According to BLYP, the (0001) surface of PtCu3 in P63/mmc (4.2 Å film) (remark: doubtful) has an average DOS within approximately ±0.2 eV of the Fermi level of 0.425 states/eV per atom.

At the DFT-HSE06 level, tetragonal TiTa in P4/mmm shows an average DOS within approximately ±0.2 eV of the Fermi level of 1.407 states/eV per atom.

At the HISS level, a (100) surface slab of Ti$_{7}$Nb$_{3}$ (~13 Å thick, indexed on the ordered crystal's axes, outermost Ti replaced by Zr) shows an average DOS within approximately ±0.2 eV of the Fermi level of 0.935 states/eV per atom.

According to vdW-DF3-opt2, the (010) facet of orthorhombic CuTiGe in Pnma (9.5 Å thick layer) has an average DOS within approximately ±0.2 eV of the Fermi level of 0.740 states/eV per atom.

At the DFT-HSE06 level, the (100) facet of orthorhombic MgNiSn$_{2}$ in Cmmm (4.6 Å thick layer) shows an average DOS within approximately ±0.2 eV of the Fermi level of 0.466 states/eV per atom.

At the DFT-PBEsol level, tetragonal MnPdGa$_{2}$ in P4/mmm shows an average DOS within approximately ±0.2 eV of the Fermi level of 0.439 states/eV per atom, a Fermi velocity averaged over the Fermi surface of 4.622 10⁵ m/s, a spin polarisation of the electronic states near the Fermi level of -37.03 %, a G$_{VRH}$ of 61.10 GPa, a Hill-averaged Young's modulus of 162.2 GPa and an elastic stiffness constant C$_{11}$ of 274.3 GPa.

At the HSE12 level, the (100) facet of tetragonal FeCu$_{8}$ in I4/mmm (7.6 Å thick layer) (remark: not the ground state) shows an average DOS within approximately ±0.2 eV of the Fermi level of 0.305 states/eV per atom and a largest atomic spin magnetic moment of 3.565 μB.

According to DFT-HSE06, the (10$\bar{1}$0) facet of trigonal Zr$_{3}$C$_{2}$N in P$\bar{3}$m1 (11.4 Å thick layer) has an average DOS within approximately ±0.2 eV of the Fermi level of 0.269 states/eV per atom.